- Al2MoW5 in P-4m2, Sn substitutional on Al, 1-in-8 replacement: r2SCAN+SOC DOS near EF (about ±0.4 eV) 0.410 states/eV per atom
- InAgNi2 in P-6m2, Zn substitutional on In (9-fold site), 1-in-9 replacement: optB88-vdW DOS near EF (about ±0.4 eV) 0.949 states/eV per atom
- Pt3VS8 in P-3m1: HSE06+D3(BJ) DOS near EF (about ±0.4 eV) 0.118 states/eV per atom, spin polarisation near the Fermi level 56.11 %, maximum site-projected spin moment 1.204 Bohr magnetons
- L12 Pd3Ti in Pm-3m, Mn substitutional on Ti, 1-in-8 replacement: HSE12s DOS near EF (about ±0.4 eV) 0.146 states/eV per atom, spin polarisation near the Fermi level -0.37 %, total magnetization of the cell 4.748 Bohr magnetons, maximum site-projected spin moment 4.645 Bohr magnetons
- RhNb3 in Pm-3n, Ta substitutional on Nb, 1-in-24 replacement: r2SCAN meta-GGA DOS near EF (about ±0.4 eV) 0.812 states/eV per atom
- RhRuBa2Ge2 in P-4m2: HSE06 hybrid DFT (remark: doubtful: it relaxed to a cell whose proportions differ from the given one's by over 8%) DOS near EF (about ±0.4 eV) 0.543 states/eV per atom
- Al3Pd2U in P6/mmm, neutral vacancy on the U sublattice, 36 atoms/cell: BEEF-vdW (remark: not the ground state) DOS near EF (about ±0.4 eV) 0.927 states/eV per atom, spin polarisation near the Fermi level 46.24 %, total magnetization of the cell 12.7 Bohr magnetons, maximum site-projected spin moment 2.381 Bohr magnetons
- TiHf2Se4Te2, neutral vacancy on the Hf sublattice (next to 3 Se and 3 Te) in a sheet, 27 atoms/cell: r2SCAN meta-GGA DOS near EF (about ±0.4 eV) 0.190 states/eV per atom
- Y6NiIn2 in P-62m: r2SCAN meta-GGA DOS near EF (about ±0.4 eV) 1.214 states/eV per atom
- Ca2InGaN2 in P4mm, neutral Ga-on-N antisite (next to 1 Ga), 24-atom cell: HSE06 hybrid DFT DOS near EF (about ±0.4 eV) 0.169 states/eV per atom
- ZnPd2Mg in I4/mmm: MS0 DOS near EF (about ±0.4 eV) 0.243 states/eV per atom
- Ti5Mo3N4 in Pmm2, Bi substituting for Mo (site 1 of 3), 1 in 6: DFT (PBEsol) DOS near EF (about ±0.4 eV) 0.648 states/eV per atom
- Sc2CoNiGa10 in P4/mmm, neutral C interstitial, 28-atom cell: TM DOS near EF (about ±0.4 eV) 0.338 states/eV per atom
- PdTa2Ti5 in Fmm2, neutral interstitial O, 32 atoms/cell: HSE06 hybrid DFT DOS near EF (about ±0.4 eV) 0.809 states/eV per atom
- Ga2Nb3Ta3N2 in Cm: DFT (PBEsol) DOS near EF (about ±0.4 eV) 0.447 states/eV per atom, Voigt–Reuss–Hill shear modulus 104.6 GPa, E_Hill 272.7 GPa, highest Γ-point phonon frequency of the simulation cell 620.9 1/cm, mixing energy relative to Ta3GaN and Nb3GaN in the Cmcm structure -5.317 meV per atom, Poisson's ratio (Hill) 0.304
- W2Si in I4/mcm: DFT (PBEsol) DOS near EF (about ±0.4 eV) 0.586 states/eV per atom
- AlCo2Ta2 in P4/mbm, Ge substitutional on Al, 1-in-6 replacement: r2SCAN meta-GGA DOS near EF (about ±0.4 eV) 0.559 states/eV per atom
- AlCuPt2 in Pmmm, Ag substitutional on Cu, 1-in-8 replacement: optB88-vdW DOS near EF (about ±0.4 eV) 0.244 states/eV per atom
- In8IrO8 in I4/mmm, Pb substitutional on In (site 2 of 2), 1-in-16 replacement: HSE06 hybrid DFT DOS near EF (about ±0.4 eV) 0.185 states/eV per atom, spin polarisation near the Fermi level -26.54 %, total magnetization of the cell 0.997 Bohr magnetons, maximum site-projected spin moment 0.051 Bohr magnetons
- PdIr2Y3 in C2/m, Cd substitutional on Pd, 1-in-4 replacement: optB88-vdW DOS near EF (about ±0.4 eV) 0.502 states/eV per atom
- Fe3O4 in Amm2, Pb substituting for Fe (site 2 of 2), 1 in 18: r2SCAN meta-GGA DOS near EF (about ±0.4 eV) 0.235 states/eV per atom, spin polarisation near the Fermi level -19.58 %, total magnetization of the cell 5.97 Bohr magnetons, maximum site-projected spin moment 3.892 Bohr magnetons
- Zr6HfN7 in I4/mmm: r2SCAN meta-GGA DOS near EF (about ±0.4 eV) 0.314 states/eV per atom
- Ta2Ti2Ge3Si5 in C2, neutral vacancy on the Ti sublattice (next to 4 Ge, 6 Si and 4 Ta), 24 atoms/cell: MS1 DOS near EF (about ±0.4 eV) 0.300 states/eV per atom
- Mo2Ir3Rh3 in P-6m2, Cu substituting for Ir, 1 in 9: HSE06 hybrid DFT DOS near EF (about ±0.4 eV) 0.572 states/eV per atom
- SrPdAgSi2 in I-4m2, La substituting for Sr, 1 in 5: HSE06 hybrid DFT DOS near EF (about ±0.4 eV) 0.331 states/eV per atom
- NiPd2Te4 in C2/m, Mn substitutional on Pd, 1-in-8 replacement: DFT (PBEsol) DOS near EF (about ±0.4 eV) 0.585 states/eV per atom, spin polarisation near the Fermi level -4.48 %, total magnetization of the cell 2.786 Bohr magnetons, maximum site-projected spin moment 3.014 Bohr magnetons
- Pd9SrBa2 in C2/m: r2SCAN meta-GGA DOS near EF (about ±0.4 eV) 0.640 states/eV per atom
- AuPt2Sc3 in P4/mmm: HSE06 hybrid DFT (remark: doubtful: the average over energy may be far from the value at the Fermi level itself, and can even change the other way) DOS near EF (about ±0.4 eV) 0.444 states/eV per atom
- InAu2Hf2 in P42/mnm: SOGGA11 DOS near EF (about ±0.4 eV) 0.527 states/eV per atom
- Ni2Rh5Ru in I4/mmm, Os substitutional on Ru, 1-in-4 replacement: DFT (PBEsol) DOS near EF (about ±0.4 eV) 1.507 states/eV per atom, spin polarisation near the Fermi level -1.55 %, total magnetization of the cell 11.64 Bohr magnetons, maximum site-projected spin moment 0.640 Bohr magnetons
- Hf2Cr2C3 in P-1, Mn substitutional on Cr, 1-in-10 replacement: BEEF-vdW DOS near EF (about ±0.4 eV) 0.564 states/eV per atom, spin polarisation near the Fermi level -0.94 %, total magnetization of the cell 0.922 Bohr magnetons, maximum site-projected spin moment 0.919 Bohr magnetons
- Sn2GaAlTe2 in P2/m: rVV10 DOS near EF (about ±0.4 eV) 0.159 states/eV per atom, Voigt–Reuss–Hill shear modulus 13.19 GPa, E_Hill 34.13 GPa, highest Γ-point phonon frequency of the simulation cell 307.6 1/cm, mixing energy relative to GaSnTe and AlSnTe in the R-3m structure -3.912 meV per atom, Poisson's ratio (Hill) 0.293